otherwise clean Si(001)-2×1, loss peak (mostly the Si-H stretch of SiH bonded to three Si) in the infrared difference spectrum (after less before, reacting groups only, field normal to the surface, 20 cm-1 line width) of the step H* + Cl* → HCl(g) (at neighbouring atoms of two dimers in one row (Si-H and Ge-Cl)), 2.4 nm² cell by r2SCAN+rVV10 (remark: the product may have lower forms) → vibrational frequency in the harmonic approximation 2177 cm⁻¹
corundum (Al2O3), Cu interstitial, charge +3, spin 1, about S6 symmetry, nucleus: Al with 6 O at 1.81 to 2.12 Å, 3.73 Å from the atom with the most spin, mean of 6 alike by HSE06 (remark: the isotropic part lacks core polarization) → smallest-magnitude principal component of A(²⁷Al) -0.78 MHz, ²⁷Al principal hyperfine constant A_ii (middle in magnitude) 0.85 MHz, ²⁷Al principal hyperfine constant A_ii (largest in magnitude) -0.86 MHz
rutile SnO2, Mg atom occupying a Sn lattice site, charge +1, spin 3/2, about Cs symmetry, nucleus: Sn with 6 O at 2.02 to 2.08 Å, 3.61 Å from the atom with the most spin, mean of 2 alike by r2SCAN on HSE06 geometries (remark: a lower, rearranged state exists; the ground state is unsure) → N↑ − N↓ in the atom's Voronoi cell -0.001 electrons
tetragonal (P42/nmc) ZrO2 with Ni on 3.12% of the cation sites and compensating vacancies on 1.56% of the O sites, stress-free, one quasi-random Zr31NiO63 cell by r2SCAN+rVV10 (remark: this method missed its lab check) → mean static relative permittivity at constant strain 46.2, smallest principal component of the clamped static dielectric tensor 19.2, intermediate principal static dielectric constant at constant strain 58.4, largest principal low-frequency dielectric constant, clamped (fixed strain) 61.1
amorphous indium gallium zinc oxide with an atomic ratio of In:Ga:Zn = 1:3:6, In atom (neighbours O at 2.06, 2.12, 2.14, 2.14 and 2.19 Å; nearest metal Zn at 3.13 Å; 2.67 Å from the defect) at an O vacancy (charge +2; the missing O was bonded to 2 In, 1 Ga and 1 Zn; nearest metals In at 2.0 Å, Zn at 2.2 Å, Ga at 2.3 Å, In at 2.7 Å and Zn at 3.3 Å) by LAK on r2SCAN geometries (remark: such values missed their lab check, which had only other elements; a learned potential made the glass; includes a lasting rearrangement of the glass; the sign means little, as η is near 1) → ¹¹⁵In NMR quadrupolar coupling parameter C_Q -242 MHz, EFG tensor asymmetry 0.93
interstitial H near the interface of SiO2 on Si0.75Ge0.25(001) strained to Si, 5.6 Å into the amorphous SiO2 from interface 1, bonded to 1 O at charge +1, bonded to 1 Si at charge -1 by HSE06 (remark: one site in one model; a metastable level; its depth differs with its charge; this method missed its lab check) → (0/-1) charge transition level above the VBM of Si0.75Ge0.25 0.05 eV, CTL (0/-1) depth below the Si0.75Ge0.25 CBM 0.86 eV, Fermi level above the amorphous SiO2 VBM at which charge states 0 and -1 have equal formation energy 4.12 eV, (0/-1) charge transition level below the CBM of amorphous SiO2 3.35 eV
SiMe3(NEt2) adsorbed on amorphous SiO2 with 4.1 OH per nm², coverage 0.69 per nm², reacted: SiC7H20N (with H from the surface, unbound) by RPBE-D3//r2SCAN+rVV10 (remark: the same calculation in r2SCAN+rVV10 missed its lab check; one small patch, and a learned potential made the glass; the surface is metastable, as it has a lower form; other products may be lower) → adsorption energy with surface reaction, referenced to the gas-phase molecule (exothermic negative) -1.16 eV
RhF6 adsorbed on Si-terminated MnP-type RhSi(011) (axes b < a < c) by optB88-vdW//rev-vdW-DF2 (remark: the same calculation in rev-vdW-DF2 missed its lab check on binding energies) → Gibbs free energy change on adsorption (harmonic) at 200 °C and 10 Pa -5.40 eV, Gibbs free energy change on adsorption (harmonic) at 300 °C and 10 Pa -5.16 eV, Gibbs free energy change on adsorption (harmonic) at 400 °C and 10 Pa -4.93 eV
CH3CH(CH3)OH/C54-TiSi2(111) (Si-terminated) by rev-vdW-DF2 → d(O_ads–Si_surf), shortest 2.13 Å, carbon–carbon bond length in the adsorbate 1.51 Å, C–O bond length in the adsorbate 1.48 Å
hydrogenated amorphous silicon carbide (SiC:H) with 42% H (modelled as Si40C44H60), reaction Si-Si + H2 → Si-H + H-Si of one molecule with one Si-Si bond, at one 2.4 Å bond picked as typical, with the attacked Si bonded to 3 C and 1 Si, and the leaving Si to 1 H, 1 C and 2 Si at angles of 106°, 107° and 115° to the bond by rev-vdW-DF2 on r2SCAN+rVV10 geometries (remark: not checked against measurements; the glass is a bond-switching model) → ΔE(free molecule + empty glass → pre-reaction complex) -0.11 eV
4H-SiC [P63mc], Cl-H pair (Cl_C–H_i), 4H polytype, charge -1, spin 1/2, on the hexagonal site of C, about C1 symmetry, nucleus: Si with 3 C at 1.83 to 1.84 Å, 1 Cl at 2.47 Å and 2 Si at 2.64 Å, with the most spin by r2SCAN on HSE06 geometries → N↑ − N↓ in the atom's Voronoi cell 0.306 electrons
isolated neutral Cr–Y atom pair, lowest-lying state found, central collision (b = 0), energy in the centre-of-mass frame by scalar-relativistic r2SCAN (remark: not checked against measurements) → distance of closest approach r_0 at E = 1 eV 1.809 Å, distance of closest approach r_0 at E = 3 eV 1.672 Å, distance of closest approach r_0 at E = 10 eV 1.480 Å, distance of closest approach r_0 at E = 30 eV 1.267 Å, distance of closest approach r_0 at E = 100 eV 1.020 Å, distance of closest approach r_0 at E = 300 eV 0.803 Å